Simulation summary

1. the reaction cyclo[CCHCHCHCH]* + O* → cyclo[CCCHCHCH]* + OH* on Mo(110): RPBE//rev-vdW-DF2 (remark: not checked against measurements) reaction energy with each species adsorbed separately 0.60 eV
2. SiHCl3(ads) → SiHCl2(ads) + Cl(ads) on CoSi2(110) with mixed Co/Si termination: r2SCAN+rVV10//rev-vdW-DF2 (remark: not checked against measurements) reaction energy with each species adsorbed separately -1.13 eV
3. dissociation of adsorbed Al(CH3)F into Al(CH3)* and F* on Al-terminated Al3Ti(110): optB88-vdW//rev-vdW-DF2 (remark: this method puts whole depositions too far uphill) reaction energy with each species adsorbed separately 0.46 eV
4. reaction Ni(CH3NC(CH2)NCH3)(Me-amd)* → Ni(Me-amd)* + CH3NC(CH2)NCH3* on Si-terminated NiSi2(111), Me-amd: N,N'-dimethylacetamidinate: RPBE//rev-vdW-DF2 (remark: this method puts whole depositions too far uphill) reaction energy with each species adsorbed separately -1.20 eV
5. SiO2 with an amorphous structure, reaction Si-O + H2O → Si-OH + H-O of one molecule with one Si-O bond, minimum over the sampled bonds of this type: rev-vdW-DF2 on r2SCAN+rVV10 geometries (remark: the same calculation in r2SCAN+rVV10 missed its lab check on reaction energies; a learned potential made the glass) energy of the product minus that of the free molecule plus the empty glass -0.68 eV
6. bare TiN(100), reaction [C6H6N]* + Mo(C6H6)2 → [C6H6N]Mo(C6H6)* + C6H6 at a full inhibitor layer of aniline (bound by aniline → C6H6N* + ½ H2; 4.5 per nm²), less one molecule per cell,, 1.78 nm² cell: r2SCAN+rVV10 (remark: not checked against measurements; a structure isn't fully relaxed; other bonds change too) net reaction energy with reactants and products at infinite separation 1.38 eV
7. amorphous HfO2 with 6.7×10¹⁴ OH/cm², reaction [C6H6N]* + Ru(tmm)(CO)3 → [C6H6N]Ru(tmm)(CO)2* + CO (Ru(tmm)(CO)3 = tricarbonyl(trimethylenemethane)ruthenium) at a full inhibitor layer of aniline (bound by aniline + OH* → C6H6N* + H2O; 4.2 per nm²), less one molecule per cell,, supercell area of 1.19 nm²: ωB97M-V//r2SCAN+rVV10 (remark: not checked against measurements; one patch of a glass that a learned potential made) adsorbed-product state energy with respect to the isolated reactants 0.77 eV, net reaction energy with reactants and products at infinite separation 0.91 eV
8. the reaction CuI* → Cu* + I* on Al-terminated θ-CuAl2(001) precovered with 10.9 Al per nm², 1.46 nm² cell: optB88-vdW//rev-vdW-DF2 (remark: this method puts whole depositions too far uphill; an adsorbed state may be short-lived; it may split as it lands) reaction energy with each species adsorbed separately -0.27 eV